DFT results

We ran DFT (r2SCAN) on La₆TeS₁₂ (space group R3̄, rhombohedral) and found that its formation energy is -1.93 eV/atom.

We ran hybrid DFT (HSE06) on the Ti-W compound Ti₂W₃ (space group R3̄m, rhombohedral) (biaxially strained by +3% in the (0001) plane) and found that its lowest optical phonon at the zone centre (negative if imaginary) is 139.3 cm⁻¹.

We ran N12 on PbCdBr2I2 (space group C2/m) (remark: doubtful: it includes the strain energy of another functional's geometry) and found that its formation energy is -0.71 eV/atom.

When the cesium thallium indium iodide CsTlIn₂I₄ (space group P2/m, monoclinic) is calculated with BLYP, the calculated band gap is 2.39 eV.

When the indium gallium aluminum nitride InGaAl₂N₄ (space group Amm2, orthorhombic) is calculated with r²SCANh, the calculated smallest direct gap is 2.823 eV.

We ran r²SCAN+SOC on the Mg-Sc-Cd-Zn compound Mg₂Sc₂Cd₃Zn (space group P4̄m2, tetragonal) and found that its density of states within about 0.2 eV of the Fermi level is 0.348 states/eV per atom.

We ran MACE-MPA-0 (machine-learned potential) on LaZnPO (space group R-3m) (remark: without LO-TO splitting) and found that its highest zone-center phonon is 394 cm-1.

When the Sc-Co-Pd-In compound ScCoPdIn (space group F4̄3m, cubic) is calculated with hybrid DFT (HSE06) (remark: without LO-TO splitting), the highest zone-center phonon is 233 cm-1.

When BaCaCu₄Si₄N₂ (space group Cmmm, orthorhombic) is calculated with PET-OMAD-S (machine-learned potential), the elastic Debye temperature is 376.7 K.

We ran DFT (r2SCAN) on the strontium calcium magnesium sulfide SrCaMgS₃ (space group C2/c, monoclinic) and found that its lowest optical phonon at the zone centre (negative if imaginary) is -81.61 cm⁻¹, its mean electronic relative permittivity is 4.664 and its long-wavelength refractive index (mean over directions) is 2.160.

We ran GW (G0W0@HSE06) on AgInSTe (space group I2₁2₁2₁, orthorhombic) and found that its calculated band gap is 1.33 eV.

We ran LMBJ on Cd₃Zn₂Se₂Te₃ (space group R3m, rhombohedral) (biaxially strained by +1.5% in the (0001) plane) and found that its calculated smallest direct gap is 1.557 eV.

When BaPt2As (space group I-42d) (-3% uniaxial strain along [110]) is calculated with optB88-vdW (remark: doubtful), the density of states within about 0.2 eV of the Fermi level is 0.308 states/eV per atom.

We ran SevenNet-l3i5 (machine-learned potential) on Ta4SiC2Sb (space group P-6m2) and found that its volume is 15.0 Å³/atom.

We ran DFT (r2SCAN) on the Zr-Ta-In compound Zr₂TaIn (space group P4/mmm, tetragonal) and found that its formation energy is -0.17 eV/atom.

When HgSe (space group Pnma) (-2.25% biaxial strain in the (100) plane, other dimensions held) is calculated with rVV10, the energy relative to the unstrained cell is 6.993 meV/atom and the mean in-plane stress, positive in tension is -1.812 GPa.

When Ru2CoAl4 (space group R-3m) (+2% uniaxial strain along [11-20]) is calculated with DFT (PBEsol), the volume is 14.2 Å³/atom.

We ran DFT (PBEsol) on Lu3NbN4 (space group Cmmm) and found that its bulk modulus is 223 GPa.

When MgTi2W (space group P4/mmm) is calculated with SevenNet-0 (machine-learned potential) (remark: doubtful: it relaxed to a cell whose proportions differ from the given one's by over 8%), the elastic constant C44 is 22.20 GPa, the Poisson's ratio (Hill average) is 0.389, the longitudinal speed of sound in a polycrystal is 4.150 km/s, the transverse speed of sound in a polycrystal is 1.770 km/s and the elastic Debye temperature is 228.8 K.

We ran DD-RSH-CAM on the sodium silver indium sulfide NaAgIn₂S₄ (space group I4̄, tetragonal) and found that its calculated smallest direct gap is 2.879 eV.

We ran hybrid DFT (HSE06) on the cobalt rhodium silicide Co₃RhSi₈ (space group P422, tetragonal) and found that its volume is 12.3 Å³/atom.

When the Cu-Co compound CuCo₅ (space group P6̄2m, hexagonal) is calculated with mBEEF, the density of states within about 0.2 eV of the Fermi level is 0.615 states/eV per atom, the spin polarisation near the Fermi level is -57.78 % and the largest spin moment on one atom is 1.818 μB.

When Rb₂NaInI₂Cl₂ (space group P2/m, monoclinic) is calculated with HSEsol, the calculated band gap is 3.77 eV.

When Hf4N (space group Cmmm) (on the lattice of Ti4N) is calculated with DFT (r2SCAN), the mean distance to the nearest neighbour is 2.086 Å and the mean distance from the Hf site to its first shell of neighbours is 2.099 Å.